IrPt4RuSc6 in C2/m / DFT (r2SCAN) / mean separation ⟨d⟩ between ruthenium and its 8 closest neighbors: 2.814 Å / mean separation ⟨d⟩ between iridium and its 8 closest neighbors: 2.814 Å